Relaxed structures from a DFT study of Ga on Hf's site near the interface of amorphous HfO2 on amorphous InGa3Zn2O8

They can include metastable forms and reference structures, such as a clean host or a free molecule. Learned potentials proposed many of the starting structures, and made any amorphous part.

A periodic cell (Ga31Hf39In10O160Zn20, net moment 1 μB), relaxed in HSE06:
260
Lattice="11 0 0 0 11 0 0 0 25.96" pbc="T T T"
Ga 0.888 4.787 0.116
O 6.17 8.459 0.063
O 0.803 1.263 0.379
O 4.214 0.004 0.517
Ga 1.714 9.399 0.583
O 4.473 5.795 0.726
Zn 4.736 1.867 0.917
O 10.262 5.816 0.892
O 0.365 8.146 0.907
O 3.327 8.486 0.861
In 9.735 2.496 1.139
O 7.727 9.968 1.284
Zn 7.301 0.856 1.641
O 1.803 5.477 1.613
O 7.157 5.837 1.698
Zn 7.023 7.959 1.789
In 9.764 9.771 1.845
Zn 5.676 4.566 2.029
Ga 4.461 9.799 1.97
O 1.01 10.377 2.015
O 6.194 2.607 2.118
Ga 1.447 1.255 2.232
O 3.168 2.025 2.199
Ga 0.496 6.737 2.228
O 0.569 2.959 2.364
In 3.453 6.757 2.411
O 8.945 7.746 2.373
O 9.379 0.856 2.46
Ga 8.863 5.643 2.549
O 8.899 3.75 2.593
Zn 2.625 3.843 2.668
O 5.16 8.087 2.829
O 5.755 0.043 2.907
O 1.718 7.814 3.11
O 4.214 4.91 3.35
O 3.332 10.183 3.395
O 10.591 5.768 3.513
Zn 7.503 2.876 3.596
Zn 4.082 1.007 3.702
Ga 1.536 9.612 3.729
Ga 0.13 4.038 3.856
O 10.238 9.622 3.991
O 1.17 0.742 4.125
O 8.199 6.034 4.331
Ga 6.712 10.637 4.406
In 10.069 0.766 4.501
O 1.875 4.246 4.518
In 8.992 7.964 4.516
O 7.036 8.872 4.648
Ga 5.383 7.864 4.683
O 7.997 0.935 4.916
O 3.446 6.88 4.881
O 10.251 2.937 5.031
O 6.588 3.561 5.094
Ga 3.433 5.035 5.134
O 3.684 1.948 5.276
Ga 7.196 5.186 5.561
O 1.591 9.258 5.568
O 5.882 6.44 5.699
O 5.833 0.213 5.923
In 1.899 1.268 6.033
Ga 2.736 7.99 6.138
Zn 5.053 2.906 6.172
O 4.538 8.679 6.322
O 9.699 7.903 6.464
O 10.789 0.319 6.566
Ga 7.402 1.062 6.73
Zn 10.996 9.317 6.684
Ga 10.433 3.397 6.795
O 4.044 4.523 6.819
Ga 4.715 10.366 7.082
O 1.04 2.65 7.323
O 10.527 5.143 7.278
O 7.925 5.179 7.28
Zn 5.638 7.23 7.399
O 3.004 10.991 7.377
O 6.308 2.293 7.56
O 9.079 2.332 7.571
Ga 9.111 6.599 7.618
O 2.024 7.409 7.717
O 8.283 10.756 7.771
Ga 9.88 0.655 8.187
O 7.379 7.638 8.227
Zn 0.905 5.878 8.29
O 5.764 10.389 8.569
In 7.672 3.589 8.675
O 0.408 9.782 8.661
Ga 4.196 4.662 8.76
Ga 7.427 9.408 8.841
O 4.528 6.65 8.878
Ga 2.189 10.332 8.9
Zn 1.764 2.654 9.031
O 3.76 2.869 9.147
Zn 5.465 1.511 9.173
O 10.185 6.879 9.214
Ga 2.836 7.379 9.449
O 5.998 4.631 9.542
O 2.358 5.453 9.6
O 3.443 9.167 9.583
O 1.943 0.772 9.971
O 9.89 0.981 10.022
Ga 10.713 8.679 10.009
O 7.16 2.051 10.098
O 8.934 9.313 10.113
In 6.314 6.635 10.173
O 8.851 4.152 10.445
O 6.41 8.836 10.47
O 1.326 7.816 10.604
Ga 9.541 5.856 10.685
Ga 4.843 9.869 10.684
O 4.812 0.686 10.759
O 1.118 3.143 10.772
Ga 8.3 0.937 11.01
Zn 0.47 0.444 11.13
In 3.313 1.993 11.2
O 8.132 6.854 11.162
Ga 1.839 4.805 11.412
Zn 7.251 3.476 11.576
O 3.53 4.013 11.697
O 10.963 5.315 11.7
Ga 7.94 8.808 11.666
O 0.084 9.595 11.847
O 5.098 6.658 11.863
In 10.291 3.139 12.054
O 7.687 10.688 12.204
O 4.509 9.354 12.393
O 8.382 2.097 12.498
Ga 4.729 5.047 12.531
Ga 1.133 8.031 12.494
O 0.018 1.288 12.83
O 2.103 6.317 12.82
O 2.846 0.96 12.934
O 6.217 4.095 12.989
Zn 5.695 8.043 13.186
O 1.284 3.721 13.354
O 10.593 7.405 13.414
O 7.599 8.245 13.356
Zn 10.402 10.411 13.469
Zn 3.456 10.221 13.636
O 9.715 4.192 13.828
Hf 0.253 5.52 13.879
Hf 7.43 0.796 14.094
Hf 1.599 1.948 14.115
O 2.11 8.611 14.059
O 4.299 5.245 14.373
Zn 8.923 7.477 14.524
O 5.754 2.019 14.738
Hf 3.183 6.929 14.717
O 8.937 10.675 14.727
O 4.931 7.931 14.971
Hf 5.721 4.008 15.065
O 0.534 10.764 15.066
O 8.502 2.124 15.336
O 6.136 10.608 15.27
O 1.665 5.686 15.367
O 3.071 2.455 15.51
O 3.296 10.586 15.532
O 7.321 5.038 15.605
O 10.081 5.938 15.624
O 0.461 2.154 15.789
Hf 9.128 4.085 15.821
Hf 9.965 0.837 16.106
Hf 4.624 0.968 16.131
O 7.966 7.878 16.159
Hf 1.585 9.449 16.171
Hf 6.173 8.847 16.429
O 2.724 7.68 16.613
O 0.006 8.098 16.724
O 5.412 3.962 17.057
O 10.965 4.101 17.059
Hf 0.676 6.185 17.079
Hf 1.853 2.979 17.171
O 10.114 10.377 17.505
O 5.976 1.215 17.617
O 5.496 7.193 17.573
O 8.452 4.279 17.74
Hf 9.143 8.482 17.748
Hf 6.849 5.617 17.824
O 9.555 1.836 17.875
O 3.519 1.859 17.896
O 4.942 9.727 17.897
O 7.496 9.681 17.894
O 2.168 10.078 17.915
O 2.178 4.831 18.011
Hf 3.69 8.093 18.462
O 1.084 1.78 18.597
O 8.245 6.843 18.703
Hf 5.297 2.832 18.82
Hf 10.071 3.653 18.913
O 10.761 5.768 18.917
O 1.674 7.532 19.023
Hf 6.417 10.921 19.203
Hf 10.078 0.424 19.25
Hf 2.708 0.484 19.33
O 6.114 4.749 19.45
O 10.133 8.426 19.554
O 3.847 6.434 19.667
O 6.935 2.103 19.819
Hf 1.788 5.633 19.919
O 4.663 0.928 19.983
O 3.294 9.443 20.118
O 8.368 10.8 20.111
O 0.779 10.8 20.193
O 0.752 3.9 20.316
O 8.898 4.536 20.316
O 9.892 2.083 20.437
O 4.226 3.431 20.457
Hf 9.465 6.509 20.466
Hf 0.947 8.785 20.538
O 6.146 9.701 20.866
O 2.428 1.556 21.161
Hf 4.726 5.325 21.196
Hf 7.59 3.293 21.288
O 0.405 6.785 21.283
O 8.06 7.669 21.36
Hf 0.616 2.249 21.478
O 2.66 5.596 21.744
Hf 8.076 9.622 21.783
Hf 4.381 9.092 21.919
O 10.267 9.424 21.933
Hf 4.271 1.98 22.031
O 6.626 4.942 22.001
O 5.232 7.193 22.071
O 2.284 8.449 22.146
O 6.267 2.203 22.548
O 9.134 5.725 22.593
O 4.46 10.992 22.555
O 8.736 2.778 22.898
O 4.227 3.954 22.923
Hf 7.201 6.699 22.984
O 0.608 3.407 23.1
Hf 1.629 6.779 23.062
O 0.408 0.922 23.164
O 7.005 8.768 23.413
O 8.636 10.714 23.472
Hf 10.622 10.155 23.747
Hf 9.78 4.265 23.789
O 0.393 8.222 24.024
O 3.312 1.567 24.09
O 4.138 9.088 24.11
Hf 7.159 2.286 24.434
O 3.087 6.369 24.394
O 0.298 5.761 24.484
O 5.772 6.019 24.49
Ga 4.352 10.953 24.508
Hf 1.427 2.037 24.595
O 6.217 0.375 24.775
Hf 4.163 4.521 24.787
O 8.339 6.926 24.802
O 8.114 4.064 24.967
Hf 7.503 9.847 25.114
O 1.371 10.511 25.121
Hf 4.551 7.544 25.313
O 5.481 3.083 25.419
O 2.369 3.77 25.427
Hf 10.179 7.342 25.381
O 10.753 3.375 25.514
O 9.567 9.411 25.475
Zn 7.253 5.571 25.781
O 8.283 1.461 25.929

A periodic cell (Ga31Hf39In10O160Zn20, net moment 1 μB), relaxed in HSE06:
260
Lattice="11 0 0 0 11 0 0 0 25.96" pbc="T T T"
Ga 0.847 4.903 0.205
O 4.069 0.023 0.305
O 5.806 8.822 0.35
O 0.706 1.314 0.409
Ga 1.674 9.281 0.456
O 0.563 7.84 0.619
O 4.447 5.729 0.693
Zn 4.703 1.815 0.805
O 10.101 5.74 0.829
O 3.274 8.396 0.849
In 9.845 2.455 1.228
O 7.857 9.785 1.41
Zn 7.298 0.768 1.527
O 1.729 5.488 1.726
Zn 7.023 7.921 1.734
Ga 4.569 9.72 1.686
O 7.18 5.909 1.8
O 0.975 10.262 1.906
O 6.142 2.604 2.024
Zn 5.673 4.572 2.029
In 9.854 9.8 1.956
Ga 1.467 1.215 2.127
O 3.176 2.003 2.123
Ga 0.323 6.849 2.272
O 0.603 2.93 2.44
In 3.359 6.755 2.448
O 9.331 0.848 2.474
O 9.507 7.713 2.477
O 8.815 3.665 2.57
Ga 8.904 5.522 2.582
Zn 2.642 3.809 2.654
O 5.822 0.005 2.753
O 5.116 7.96 2.84
O 1.628 7.85 3.126
O 3.416 10.168 3.148
O 4.204 4.891 3.332
Zn 7.415 2.775 3.536
O 10.616 5.629 3.514
Zn 4.13 0.955 3.566
Ga 1.681 9.65 3.666
Ga 0.247 3.995 3.928
O 1.218 0.659 4.033
O 10.153 9.723 4.156
O 8.229 6.047 4.325
Ga 6.754 10.581 4.272
In 10.077 0.811 4.517
In 9.053 7.955 4.538
O 7.075 8.814 4.528
O 1.968 4.094 4.596
Ga 5.423 7.81 4.637
O 7.968 0.925 4.877
O 3.367 6.807 4.877
O 6.577 3.557 5.037
O 10.301 2.904 5.062
Ga 3.487 4.988 5.138
O 3.774 1.823 5.205
Ga 7.221 5.16 5.525
O 1.683 9.302 5.528
O 5.869 6.385 5.672
O 5.844 0.072 5.822
In 1.952 1.264 5.961
Zn 5.087 2.85 6.115
Ga 2.727 7.953 6.117
O 4.548 8.612 6.287
O 9.753 7.891 6.482
O 10.856 0.364 6.569
Zn 0.014 9.369 6.558
Ga 7.338 0.91 6.673
Ga 10.518 3.373 6.821
O 4.108 4.456 6.82
Ga 4.711 10.307 7.024
O 7.954 5.153 7.248
O 1.165 2.675 7.28
O 10.575 5.136 7.256
Zn 5.647 7.194 7.367
O 3.038 10.995 7.365
O 6.353 2.219 7.506
O 9.195 2.355 7.646
Ga 9.161 6.556 7.589
O 2.041 7.399 7.717
O 8.331 10.721 7.728
Ga 9.907 0.649 8.182
O 7.383 7.61 8.209
Zn 0.939 5.861 8.288
O 5.807 10.386 8.484
In 7.714 3.54 8.632
O 0.42 9.782 8.631
Ga 4.255 4.622 8.741
Ga 7.447 9.384 8.805
O 4.551 6.605 8.863
Ga 2.204 10.315 8.865
Zn 1.806 2.618 9.016
Zn 5.487 1.463 9.136
O 3.809 2.844 9.166
O 10.203 6.853 9.206
Ga 2.857 7.357 9.441
O 6.056 4.597 9.535
O 3.469 9.146 9.549
O 2.372 5.446 9.616
O 1.973 0.744 9.967
O 9.893 0.945 10.031
Ga 10.73 8.661 9.96
O 7.168 2.03 10.078
In 6.343 6.621 10.139
O 8.95 9.289 10.089
O 8.871 4.133 10.45
O 6.42 8.839 10.443
O 1.337 7.826 10.597
O 4.841 0.651 10.745
O 1.125 3.123 10.745
Ga 9.554 5.844 10.673
Ga 4.84 9.838 10.68
Ga 8.306 0.932 11.012
Zn 0.481 0.428 11.108
In 3.345 1.966 11.192
O 8.145 6.843 11.151
Ga 1.846 4.769 11.401
Zn 7.232 3.478 11.526
Ga 7.951 8.806 11.638
O 3.541 3.989 11.714
O 10.973 5.305 11.701
O 5.116 6.643 11.834
O 0.095 9.597 11.868
In 10.276 3.146 12.035
O 7.713 10.68 12.213
O 4.486 9.319 12.382
O 8.359 2.103 12.502
Ga 4.738 5.043 12.521
Ga 1.134 8.039 12.486
O 0.011 1.299 12.802
O 2.116 6.33 12.832
O 2.854 0.964 12.941
O 6.247 4.112 12.981
Zn 5.696 8.024 13.167
O 1.292 3.722 13.323
O 7.591 8.242 13.323
O 10.598 7.389 13.409
Zn 10.423 10.445 13.472
Zn 3.471 10.227 13.625
O 9.723 4.189 13.858
Hf 0.264 5.51 13.872
Hf 7.443 0.81 14.095
Hf 1.57 1.943 14.099
O 2.103 8.625 14.073
O 4.33 5.25 14.376
Zn 8.927 7.486 14.471
O 5.746 2.04 14.733
Hf 3.184 6.925 14.704
O 8.973 10.718 14.74
Hf 5.779 4.03 15.041
O 4.927 7.941 14.959
O 0.59 10.87 15.076
O 6.146 10.63 15.274
O 8.472 2.154 15.366
O 1.681 5.659 15.365
O 3.019 2.416 15.523
O 3.359 10.566 15.532
O 7.359 5.058 15.644
O 10.11 5.946 15.642
O 0.374 2.284 15.731
Hf 9.179 4.093 15.864
Hf 9.968 0.903 16.119
Hf 4.617 1.007 16.125
O 7.965 7.964 16.079
Hf 1.615 9.486 16.143
Hf 6.154 8.868 16.418
O 2.707 7.668 16.609
O 0.025 8.149 16.663
O 5.44 3.964 17.056
O 10.957 4.118 17.131
Hf 0.712 6.235 17.055
Hf 1.824 3.009 17.165
O 10.129 10.43 17.498
O 5.952 1.203 17.638
O 5.487 7.176 17.551
Hf 9.146 8.57 17.631
O 8.454 4.316 17.811
Hf 6.797 5.589 17.804
O 3.519 1.912 17.913
O 9.534 1.867 17.915
O 7.497 9.727 17.871
O 2.215 10.082 17.895
O 2.182 4.859 18.005
O 4.963 9.685 17.957
O 1.073 1.758 18.529
Hf 3.671 8.089 18.461
O 8.227 6.915 18.596
Hf 5.287 2.817 18.84
O 10.758 5.794 18.873
Hf 10.046 3.679 18.971
O 1.647 7.548 19.008
Hf 6.394 10.91 19.233
Hf 10.056 0.431 19.277
Hf 2.691 0.512 19.324
O 6.123 4.737 19.474
O 10.121 8.5 19.467
O 3.813 6.418 19.663
O 6.93 2.105 19.84
Hf 1.749 5.649 19.91
O 4.645 0.901 20.002
O 3.252 9.434 20.128
O 8.344 10.793 20.142
Hf 9.446 6.655 20.227
O 0.792 10.815 20.152
O 0.748 3.894 20.282
O 9.878 2.097 20.477
O 4.246 3.408 20.502
O 8.96 4.651 20.52
Hf 0.952 8.815 20.543
O 6.138 9.717 20.946
O 2.395 1.609 21.15
Hf 4.664 5.304 21.209
Hf 7.538 3.324 21.308
O 0.324 6.793 21.253
O 8.153 7.623 21.45
Hf 0.588 2.294 21.544
O 2.603 5.591 21.733
Hf 8.108 9.619 21.829
Hf 4.343 9.112 21.923
O 10.277 9.541 21.852
O 6.613 4.977 22.026
O 5.178 7.194 22.018
Hf 4.197 2.011 22.136
O 2.224 8.456 22.148
O 6.24 2.175 22.593
O 4.264 10.99 22.679
O 4.21 4.012 22.946
O 8.654 2.938 22.958
Hf 7.022 6.763 22.979
O 0.491 3.49 23.115
Hf 1.566 6.765 23.074
O 0.368 0.973 23.218
O 6.95 8.754 23.473
O 8.656 10.58 23.546
O 8.913 6.127 23.658
Hf 10.717 10.121 23.742
O 0.168 8.122 23.834
O 3.101 1.685 24.029
Hf 9.72 4.319 23.99
O 4.094 8.958 24.029
O 3.078 6.382 24.379
Hf 7.119 2.365 24.493
O 0.352 5.742 24.516
Ga 3.506 10.777 24.461
O 5.838 6.127 24.561
Hf 1.264 2.163 24.685
O 1.682 10.21 24.829
Hf 4.072 4.543 24.86
O 8.037 4.048 25.163
Hf 7.67 9.637 25.243
O 5.395 3.071 25.349
Hf 10.05 7.305 25.327
Hf 4.512 7.558 25.346
O 6.586 0.481 25.362
O 2.304 3.828 25.497
O 9.78 9.505 25.542
O 10.687 3.451 25.562
O 8.062 7.582 25.659
O 8.407 1.465 25.85
Zn 7.334 5.688 25.847

A periodic cell (Ga31Hf39In10O160Zn20, charge -1), relaxed in HSE06:
260
Lattice="11 0 0 0 11 0 0 0 25.96" pbc="T T T"
Ga 0.882 4.772 0.118
O 6.168 8.462 0.058
O 4.185 0.009 0.521
O 0.692 1.411 0.512
Ga 1.714 9.457 0.469
O 4.466 5.778 0.724
Zn 4.709 1.873 0.917
O 10.233 5.827 0.922
O 0.423 8.13 0.856
O 3.325 8.494 0.854
In 9.811 2.467 1.149
O 7.733 9.986 1.266
Zn 7.299 0.873 1.633
O 1.795 5.494 1.605
O 7.151 5.846 1.695
Zn 7.031 7.975 1.775
In 9.784 9.797 1.822
Zn 5.656 4.578 2.019
Ga 4.438 9.794 1.964
O 1.026 10.37 1.976
O 6.166 2.619 2.122
Ga 1.429 1.293 2.221
O 3.169 2.037 2.219
Ga 0.495 6.758 2.211
O 8.954 7.778 2.348
In 3.439 6.77 2.392
O 9.355 0.858 2.482
O 0.605 3.051 2.47
Ga 8.877 5.634 2.51
O 8.901 3.746 2.564
Zn 2.588 3.854 2.707
O 5.162 8.085 2.821
O 5.757 0.042 2.905
O 1.713 7.804 3.135
O 4.198 4.925 3.356
O 3.337 10.175 3.411
O 10.584 5.823 3.533
Zn 7.495 2.916 3.558
Zn 4.081 1.006 3.691
Ga 1.528 9.613 3.696
Ga 0.139 4.108 3.925
O 10.264 9.623 3.988
O 1.161 0.748 4.11
O 8.188 6.034 4.301
Ga 6.718 10.631 4.399
In 10.069 0.783 4.495
In 9.014 7.952 4.484
O 1.878 4.307 4.601
O 7.044 8.866 4.645
Ga 5.387 7.86 4.672
O 8.008 0.911 4.939
O 3.474 6.914 4.887
O 10.239 2.966 5.052
O 6.602 3.556 5.092
Ga 3.458 5.072 5.148
O 3.689 1.935 5.281
Ga 7.208 5.188 5.546
O 1.601 9.287 5.562
O 5.891 6.438 5.698
O 5.839 0.205 5.926
In 1.9 1.253 6.019
Ga 2.744 8.022 6.131
Zn 5.061 2.904 6.157
O 4.552 8.684 6.341
O 9.702 7.898 6.45
O 10.787 0.322 6.566
Ga 7.402 1.049 6.731
Zn 10.99 9.323 6.652
Ga 10.443 3.392 6.813
O 4.076 4.531 6.826
Ga 4.721 10.371 7.088
O 1.05 2.635 7.326
O 10.534 5.141 7.293
O 7.934 5.179 7.271
Zn 5.644 7.233 7.393
O 3.01 10.995 7.384
O 6.314 2.29 7.559
O 9.092 2.331 7.593
Ga 9.118 6.599 7.61
O 2.04 7.416 7.712
O 8.285 10.754 7.786
Ga 9.886 0.651 8.191
O 7.384 7.637 8.232
Zn 0.922 5.886 8.277
O 5.765 10.392 8.583
In 7.679 3.588 8.668
O 0.409 9.781 8.656
Ga 4.212 4.662 8.756
Ga 7.432 9.406 8.847
O 4.541 6.652 8.883
Ga 2.19 10.328 8.897
Zn 1.778 2.647 9.028
Zn 5.468 1.518 9.176
O 3.771 2.871 9.154
O 10.19 6.883 9.211
Ga 2.846 7.381 9.446
O 6.011 4.63 9.545
O 2.367 5.456 9.598
O 3.446 9.169 9.588
O 1.948 0.767 9.973
O 9.896 0.973 10.028
Ga 10.719 8.675 10.004
O 7.167 2.05 10.098
O 8.942 9.308 10.118
In 6.322 6.635 10.173
O 8.859 4.15 10.442
O 6.418 8.835 10.475
O 1.333 7.814 10.603
Ga 9.55 5.854 10.679
Ga 4.853 9.875 10.679
O 4.818 0.693 10.767
O 1.13 3.141 10.769
Ga 8.305 0.936 11.014
Zn 0.475 0.434 11.13
In 3.312 1.993 11.207
O 8.14 6.849 11.162
Ga 1.845 4.804 11.407
Zn 7.255 3.476 11.572
O 3.535 4.013 11.702
O 10.969 5.311 11.697
Ga 7.95 8.805 11.67
O 5.105 6.656 11.866
O 0.089 9.588 11.852
In 10.295 3.138 12.055
O 7.694 10.684 12.207
O 4.523 9.358 12.391
O 8.382 2.097 12.5
Ga 4.734 5.046 12.536
Ga 1.136 8.024 12.494
O 0.011 1.281 12.821
O 2.108 6.309 12.82
O 2.835 0.948 12.93
O 6.223 4.093 12.986
Zn 5.702 8.044 13.189
O 1.28 3.708 13.352
O 10.597 7.396 13.414
O 7.608 8.237 13.358
Zn 10.409 10.409 13.475
Zn 3.462 10.215 13.635
O 9.715 4.189 13.828
Hf 0.257 5.511 13.882
Hf 7.43 0.79 14.101
Hf 1.586 1.93 14.118
O 2.115 8.605 14.055
O 4.308 5.241 14.379
Zn 8.927 7.463 14.534
O 5.749 2.014 14.736
Hf 3.187 6.924 14.721
O 8.946 10.673 14.73
O 4.934 7.928 14.968
Hf 5.737 4.005 15.068
O 0.554 10.785 15.066
O 8.492 2.118 15.342
O 6.144 10.603 15.271
O 1.667 5.681 15.369
O 3.051 2.434 15.508
O 3.308 10.574 15.528
O 7.335 5.032 15.603
O 10.085 5.932 15.625
O 0.426 2.181 15.772
Hf 9.144 4.073 15.832
Hf 9.963 0.837 16.116
Hf 4.623 0.966 16.136
O 7.969 7.877 16.161
Hf 1.589 9.447 16.174
Hf 6.174 8.842 16.44
O 2.726 7.678 16.609
O 0.009 8.098 16.716
O 5.413 3.948 17.051
O 10.968 4.104 17.07
Hf 0.683 6.187 17.091
Hf 1.846 2.979 17.167
O 10.122 10.374 17.506
O 5.973 1.206 17.617
O 5.495 7.181 17.568
O 8.454 4.273 17.74
Hf 6.853 5.609 17.831
Hf 9.144 8.48 17.756
O 9.551 1.834 17.88
O 3.519 1.865 17.894
O 4.945 9.714 17.902
O 7.497 9.676 17.898
O 2.186 10.074 17.905
O 2.183 4.83 18.006
Hf 3.686 8.086 18.47
O 1.083 1.757 18.561
O 8.239 6.838 18.702
Hf 5.292 2.822 18.828
Hf 10.074 3.648 18.93
O 10.754 5.763 18.916
O 1.669 7.522 19.012
Hf 6.42 10.921 19.219
Hf 10.09 0.423 19.259
Hf 2.706 0.482 19.333
O 6.11 4.738 19.446
O 10.133 8.412 19.55
O 3.843 6.426 19.668
O 6.933 2.091 19.819
Hf 1.784 5.626 19.923
O 4.656 0.922 19.977
O 3.292 9.431 20.119
O 8.376 10.799 20.108
O 0.797 10.78 20.167
O 0.757 3.889 20.302
O 8.892 4.526 20.322
O 9.915 2.077 20.44
O 4.229 3.423 20.469
Hf 9.459 6.503 20.479
Hf 0.943 8.777 20.553
O 6.15 9.712 20.877
O 2.414 1.559 21.159
Hf 4.717 5.322 21.21
Hf 7.57 3.289 21.297
O 0.406 6.765 21.272
O 8.059 7.674 21.356
Hf 0.611 2.262 21.532
O 2.654 5.583 21.744
Hf 8.101 9.627 21.793
Hf 4.381 9.09 21.925
O 10.291 9.447 21.903
O 6.62 4.944 21.998
Hf 4.243 1.984 22.062
O 5.231 7.192 22.058
O 2.28 8.427 22.151
O 6.248 2.202 22.547
O 9.134 5.746 22.585
O 4.432 10.995 22.555
O 8.728 2.773 22.884
O 4.216 3.957 22.933
Hf 7.202 6.702 22.991
O 0.603 3.429 23.118
Hf 1.609 6.755 23.071
O 0.347 0.954 23.183
O 7.01 8.766 23.406
O 8.649 10.697 23.48
Hf 9.772 4.264 23.784
Hf 10.68 10.124 23.764
O 0.3 8.149 23.947
O 3.286 1.561 24.114
O 4.166 9.073 24.095
Hf 7.144 2.291 24.443
O 3.069 6.363 24.405
O 0.295 5.758 24.508
O 5.753 6.024 24.481
Ga 4.313 10.946 24.512
Hf 1.377 1.933 24.701
O 6.197 0.368 24.774
Hf 4.124 4.508 24.805
O 8.322 6.93 24.811
O 8.054 4.089 24.907
O 1.433 10.431 24.935
Hf 7.507 9.86 25.104
Hf 4.548 7.544 25.314
O 5.458 3.08 25.424
O 2.347 3.733 25.446
Hf 10.166 7.338 25.39
O 10.68 3.442 25.496
O 9.59 9.418 25.488
Zn 7.226 5.573 25.779
O 8.272 1.492 25.934
